Simulation summary

MoCuSi2 (P4/nmm) | r²SCAN | volume: 13.0 Å³ per atom
TlFeO(CO3) (P21/c) | r²SCAN+U | volume: 15.1 Å³ per atom